compound & case & method & remark & result \\
\hline
wurtzite CoO(0001) with 5.7 bridging OH per nm² (a model of cobalt's native oxide) & reaction O-H* + Ru(EtCp)2 → O-Ru(EtCp)* + EtCpH (Ru(EtCp)2 = bis(ethylcyclopentadienyl)ruthenium) at a full inhibitor layer of 3-hexyne (bound by hexyne + H* → C6H11*; 2.8 per nm²), less one molecule per cell,, 1.40 nm² cell & rev-vdW-DF2//r2SCAN+rVV10 & not checked against measurements; this method nearly closes the oxide's gap & transition-state energy (relative to the separated reactants) 1.99 eV; activation barrier (from the adsorbed state) 2.80 eV; shift of the transition-state energy by the inhibitor (inhibited less uninhibited surface, each at its best site) 0.95 eV; reaction energy (from the separated reactants to the adsorbed products) 1.12 eV; reaction energy (from the separated reactants to the separated products) 1.31 eV \\
bare TiN(100) & reaction MoO2(acac)2 → C10H13MoO6* + H* (by C-H scission, on the surface's metal atoms; MoO2(acac)2 = bis(acetylacetonato)dioxomolybdenum) at a full inhibitor layer of aniline (bound by aniline → C6H6N* + ½ H2; 4.5 per nm²), 1.78 nm² cell & optB88-vdW//r2SCAN+rVV10 & not checked against measurements; from a constrained structure, not a true saddle; its electronic state is in doubt & transition-state energy (relative to the separated reactants) 2.68 eV; activation barrier (from the adsorbed state) 3.54 eV; shift of the transition-state energy by the inhibitor (inhibited less uninhibited surface, each at its best site) 6.51 eV \\
clean W(110) surface & reaction [C4H9S]* + SiH2I2 → I* + [C4H9S]SiH2I* at a full inhibitor layer of butanethiol (bound by BuSH → C4H9S* + ½ H2; 6.1 per nm²), less one molecule per cell,, 1.48 nm² supercell & r2SCAN+rVV10 & not checked against measurements; the reference layer relaxed to a lower form; the top may be a constrained point on the way into the layer & transition-state energy (relative to the separated reactants) -0.45 eV \\
amorphous Si$_{3}$N$_{4}$ film surface with NH$_{2}$ and NH site densities of 4.3 and 4.3 nm⁻², respectively & reaction [C6H12BO2]* + Ru(tmm)(CO)3 → [C6H12BO2]Ru(tmm)(CO)2* + CO (Ru(tmm)(CO)3 = tricarbonyl(trimethylenemethane)ruthenium) at a full inhibitor layer of pinacolborane (bound by HBpin + H* → BC6H12O2* + H2; 1.7 per nm²), 1.16 nm² supercell & rev-vdW-DF2//r2SCAN+rVV10 & not checked against measurements; its edge-sharing tetrahedra may be unusually reactive; one patch of a glass that a learned potential made; the slab has a lower form & transition-state energy (relative to the separated reactants) 1.80 eV; activation barrier (from the adsorbed state) 2.27 eV; reaction energy (from the separated reactants to the adsorbed products) 1.38 eV; reaction energy (from the separated reactants to the separated products) 1.39 eV \\